* pseudowollastonite-type BaGeO3: r2SCAN formation energy from the elements -2.50 eV/atom